Computed values

Compound & Symmetry & System & Functional & Remark & d(Ru–Si) of the most stretched bond at shear strain γ = 35% [Å] \\
\hline
ruthenium monosilicide (RuSi) & Pm$\bar{3}$m, no. 221 & in shear on (110) along [001], other stresses relaxed & DFT-r2SCAN & past the first instability in r2SCAN & 3.168 \\